compound  space group  method  total magnetic moment per atom [μB/atom]
Sc2TeS2  Immm  r²SCAN  0.00